Simulation summary

Task: estimate the PBE0 result for Fr2CaCl4 in I4/mmm.
Answer: computed Eg (direct) 6.871 eV